Q: What does LDA give for IrNiScTi (space group #216)?
A: The computed band-gap energy is 0.00 eV.

Task: estimate the HSE06 result for the La2Pd2RhSn3Y (010) surface (space group #38) (slab thickness = 6.5 Å).
Answer: computed band-gap energy 0.00 eV